Simulation summary

r2SCAN+rVV10//rev-vdW-DF2 predicts that the decomposition of CH3OH* to CH2OH* + H* on the (0001) surface of ruthenium precovered with ethylbenzene at 1.3 molecules per square nanometer (1.59 nm² cell, PhEt: ethylbenzene) (remark: the same calculation in rev-vdW-DF2 missed its lab check on clean surfaces' barriers) has a forward activation barrier from the adsorbed reactant of 0.75 eV and an E_a,rev (from separately adsorbed products) of 1.15 eV.

ωB97M-V//r2SCAN+rVV10 predicts that (1-ethyl-1,4-cyclohexadiene)(ethylbenzene)ruthenium adsorbed on hydroxylated m-ZrO2(-111) with 4.5 bridging OH/nm² (lateral cell area: 1.33 nm²) (remark: not checked against measurements) has a molecular adsorption energy (negative if bound) of -1.24 eV.

r2SCAN gives O vacancy near the amorphous SiO2/amorphous InGaZnO4 interface (model 2) (at a depth of 1.7 Å in amorphous SiO2 from interface 1) (remark: one site in one model; a metastable level in HSE06; a nearby site is lower; a lower state of another sort isn't counted; includes a wider rearrangement of the stack; the same calculation in HSE06 missed its lab check) an E(+1/0) − E_V, with E_V of amorphous InGaZnO4 of 1.09 eV.

ωB97M-V/SMD//B3LYP-D4 predicts that the first intermediate in the aqueous cleavage of the Si-O bond of Si(NH2)3-OSiH3 (a cluster model of silicon oxynitride) by HF2⁻ (3 further explicit waters, etchant at 1 mol/L, associative path; at this point: adduct) has a Si-O Wiberg bond order (bond to the leaving group) of 0.62, an IAO partial charge of the central Si of 1.80 e, a partial charge on the leaving oxygen from intrinsic atomic orbital analysis of -1.02 e and a Wiberg bond index of the newly formed Si–F bond of 0.47.

DD-PBE0 predicts that F_i in amorphous InGaZnO4 with a low mass density of 5.53 g/cm³ (fluoride site in the -1 state, F bound to 2 Zn (1.95, 2.08 Å), E_F at the CB edge, ref. ½F2) (remark: a learned potential made the glass; not checked against measurements; one site in one model) has a formation energy in charge state -1 of -3.63 eV.

HSE06-D3(BJ)//r2SCAN+rVV10 gives the reaction Al(hfac)3* → Al vacancy + Al(hfac)3(g) at a top Al atom (originally bonded to 2 O and 2 F) on amorphous Al2O3 with 7.2 F/nm² (lateral cell area of 1.11 nm²) (remark: not checked against measurements; a state may be metastable; crowded by its periodic images; one patch of a glass that a learned potential made; the surface is metastable, as it has a lower form) an energy required for desorption of the etch product of 1.24 eV.

r2SCAN+rVV10 predicts that wurtzite AlN with Sc on 41.7% of the cation sites ((0001) film at -1% biaxial strain, one quasi-random Al28Sc20N48 cell) (remark: this method missed its lab check; functionals disagree widely) has a square of the thickness-mode electromechanical coupling factor k_t of 20.5 %.

ωB97X-D3(BJ) gives gaseous PhNMe2 (name: N,N-dimethylaniline) a zero-point energy correction of 4.769 eV.

r2SCAN gives beta-Ga2O3 (C2/m) containing 1.6×10²¹ hafnium atoms per cubic centimeter in place of 4.17% of its gallium atoms (ordered neutral dopants, site CN = 6 (O neighbors), undoped-host lattice (r2SCAN), site sym. m, w/o SOC) (remark: not checked against measurements) a Fermi level relative to the conduction band minimum of 1.323 eV.

a collision-limit estimate on PBE0-D3(BJ) gives the gas-phase reaction Zr(NMe2)3(OiPr) → Zr(NMe2)2(OiPr) + NMe2 (remark: not checked against measurements) a log10 k_∞ (s⁻¹), upper bound, 200 °C of -18.7, a log10 k_∞ (s⁻¹), upper bound, 300 °C of -12.0 and a log10 k_∞ (s⁻¹), upper bound, 400 °C of -7.3.

r2SCAN+rVV10//rev-vdW-DF2 predicts that the reaction MoCl2* → MoCl* + Cl* on Mo(321) (remark: this method puts whole depositions too far uphill) has a reaction energy E_rxn, non-interacting separate adsorbates of -0.43 eV.

r2SCAN predicts that an O atom (bonded to 1 In and 2 Ga; 3.27 Å from the defect) at an O vacancy (charge 0; the missing O was bonded to 1 In, 1 Ga and 2 Zn; nearest metals Ga at 1.6 Å, In at 1.7 Å, Zn at 2.4 Å, Zn at 2.5 Å and Zn at 3.5 Å) in amorphous indium gallium zinc oxide with an atomic ratio of In:Ga:Zn = 4:1:1 (remark: such values missed their lab check; a learned potential made the glass) has a ¹⁷O NMR quadrupolar coupling parameter C_Q of 5.18 MHz and an asymmetry η_Q of the quadrupole coupling tensor of 0.24.

r2SCAN-D4/SMD//B3LYP-D4 with no outer waters predicts that the aqueous conversion of [Ga(NH3)(OH)(H2O)4]²⁺ (octahedral, singlet) to [Ga(NH3)(OH)(H2O)3]²⁺ (trigonal bipyramidal, singlet) (H₂O(l) used to balance the equation) (remark: not checked against measurements) has a standard Gibbs energy change (ΔG°, 25 °C) of 17.0 kJ/mol.

RPBE//rev-vdW-DF2 predicts that dissociation of adsorbed SiHCl3 into adsorbed SiCl3 and an adsorbed H atom on Si-terminated PtSi(011) (axes b < a < c) (remark: not checked against measurements) has a reaction energy E_rxn, non-interacting separate adsorbates of -1.25 eV.

HSE06 + Boltzmann transport with a constant mean free path gives PtSn4 [Ccce] (r²SCAN geometry, c < a < b setting) (remark: the same calculation in r2SCAN missed its lab check) an apparent carrier concentration from the magnitude of the mean Hall coefficient at 295 K of 2.35 ×10²² cm⁻³ and a Hall mobility at 295 K normalized to a 1 nm mean free path of 1.03 cm2/V·s.

ωB97M-V//ωB97X-D3(BJ) gives gaseous CuMe (name: methylcopper) an energy of the optimised cation relative to the vertically ionised molecule of -0.09 eV and an energy change of the anion on relaxation from the neutral geometry of -0.01 eV.

PBEsol gives the band of the bend of SiH bonded to three Si (16 modes per cell) on (2×1)-reconstructed Si(100) surface with each dimer atom capped by a single H (lateral cell size 1.2 nm²) (remark: not checked against measurements; rough, from few k-points) an in-plane IR intensity per cell (x + y) of 4700 km/mol.

HSE06 (partly with r2SCAN force constants) + T-matrix and Boltzmann transport predicts that substitutional arsenic on the aluminum site in zinc-blende aluminium antimonide (neutral defects, 1 × 10²⁰ cm⁻³, 300 K, RTA) (remark: the same calculation in r2SCAN missed its lab check; from a small supercell, whose images affect the defect strongly) has a frequency below which phonons contribute 50% of κ_L of 2.2 THz and a phonon mean free path Λ corresponding to a normalized cumulative thermal conductivity of 50% of 140 nm.

scalar-relativistic ωB97M-V predicts that an isolated pair of neutral Li and F atoms (lowest electronic state found, relative to the separate atoms) (remark: not checked against measurements) has an interaction energy ΔE_int at 0.6 Å of 52.82 eV, an interaction energy ΔE_int at 0.7 Å of 32.86 eV, an interaction energy ΔE_int at 0.8 Å of 18.13 eV, an interaction energy ΔE_int at 0.9 Å of 8.248 eV, an interaction energy ΔE_int at 1 Å of 2.064 eV and an interaction energy ΔE_int at 1.1 Å of -1.663 eV.

RPBE on r2SCAN geometries gives Co on N's site in TiN [Fm-3m] (remark: not checked against measurements) an E_sol(Co) vs. bulk Co and N2 of 5.06 eV.

ωB97M-V//ωB97X-D3(BJ) gives the gas-phase ion-pair formation e⁻ + MoCl3(NCMe) → MoCl2(NCMe)⁺ (rearranged) + Cl⁻ + e⁻ (NCMe: acetonitrile) (remark: not checked against measurements) a thermochemical threshold E_th(0 K) of 6.92 eV.

r2SCAN gives wurtzite Al0.67Sc0.33N with B on 12.5% of the cation sites (stress-free, one quasi-random Al26Sc16B6N48 cell) a v_L along c at constant D of 8.09 km s⁻¹.

r2SCAN+rVV10 predicts that the reaction [C2H3O2]* + MoCl5 → Cl* + [C2H3O2]MoCl4* at a full inhibitor layer of acetic acid (bound by AcOH + OH* → C2H3O2* + H2O; 3.8 per nm²), less one molecule per cell, on non-crystalline RuO2 skin on Ru(0001) carrying 3.8 OH groups per nm² (native oxide of ruthenium, modelled) (lateral cell area: 1.57 nm²) (remark: not checked against measurements; one patch of a glass that a learned potential made; other bonds change too; the reference layer relaxed to a lower form) has a reaction energy to the adsorbed products, relative to the separated reactants of -2.46 eV.

r2SCAN+rVV10 predicts that the reaction Co(Me2amd)* + H(Me2amd)(g) → Co(Me2amd)2* + 0.5 H2(g) (Me2amd = N,N'-dimethylacetamidinate) at the added Co atom (originally bonded to 3 Co) on Co(0001) + adatom (lateral cell area of 1.31 nm²) (remark: not checked against measurements; a state may be metastable) has a ligand uptake energy (negative = exothermic) of -1.82 eV.